Computed values

PBEsol+DMFT predicts that tetragonal dinickel phosphide (Ni$_{2}$P) (No. 136) has a largest lasting moment of a d shell in the paramagnet of 0.061 μB, a largest instantaneous moment of a d shell of 0.956 μB and a mass enhancement of the quasiparticles of 1.288.